Computed values

Formula & Symmetry & System & Functional & Frequency of the lowest Γ-point optical mode (negative values denote imaginary frequencies) [cm^-1] \\
\hline
half-Heusler TiIrSb & - & at 2 GPa & SevenNet-0 (machine-learned potential) & 130.4 \\
ordered GaAs0.25P0.75 & I-42m, #121 & - & SevenNet-0 (machine-learned potential) & 96.55 \\